Calculated properties

Task: estimate the transition-state theory on ωB97M-V//r2SCAN+rVV10 result for the reaction O-H* + ZrCp(NMe2)3 → O-Zr(C5H5)(NMe2)2* + HNMe2 (ZrCp(NMe2)3 = (cyclopentadienyl)tris(dimethylamido)zirconium) at a full inhibitor layer of aniline (bound by aniline + OH* → C6H6N* + H2O; 4.2 per nm²) on amorphous HfO2 with 6.7 OH per nm² (1.19 nm² cell, gas at 10 Pa) (remark: not checked against measurements; a surface atom is drawn up, over an unknown barrier; from a constrained structure, not a true saddle; one patch of a glass that a learned potential made; with estimated vibrations).
Answer: log10(r_net / s⁻¹) per site at 150 °C, competing reactions neglected -21.1, log10(r_net / s⁻¹) per site at 250 °C, competing reactions neglected -18.1 and log10(r_net / s⁻¹) per site at 350 °C, competing reactions neglected -16.0